DFT results

Q: What does EAM (force field) give for the (10-10) surface of Ti3Co2Cu3 (space group P-62m) (5.6 Å film)?
A: The specific surface energy is 1.71 J/m^2.

Q: What does LDA (VWN) give for the (110) facet of Pb5SSe4 (space group I4/m) (film thickness 13.6 Å) (remark: doubtful: it includes the strain energy of another functional's geometry)?
A: The specific surface energy is 0.41 J/m^2.

Task: estimate the r2SCAN+SOC result for the neutral V_Pd defect (site 4 of 4) in Hf2ZrPd9 (space group P4/mmm) (periodic cell with 24 atoms) (remark: doubtful: the average over energy may be far from the value at the Fermi level itself, and can even change the other way).
Answer: DOS near EF (about ±0.4 eV) 0.414 states/eV per atom

Q: What does WC give for the neutral V_Si defect (site 2 of 3) in Ca2Rh3AlSi4 (space group P-4m2) (periodic cell with 30 atoms)?
A: The DOS near EF (about ±0.4 eV) is 0.510 states/eV per atom.